LAK on r2SCAN geometries predicts that an O atom (bonded to 1 In and 2 Ga; 3.15 Å from the defect) at an O vacancy holding one H (charge -1; as H on metal; the missing O was bonded to 2 Ga and 2 Zn; nearest metals Ga at 1.8 Å, Zn at 2.5 Å, Ga at 2.9 Å, In at 3.3 Å and Zn at 3.5 Å) in low-density a-InGaZnO4 (ρ = 5.24 g/cm³) (remark: such values missed their lab check; a learned potential made the glass; it may ionize in a larger cell; metals trap two of the electrons, and in HSE06 such forms are almost never as stable as charge +1; includes a lasting rearrangement of the glass) has an oxygen-17 quadrupolar coupling C_Q of 4.82 MHz.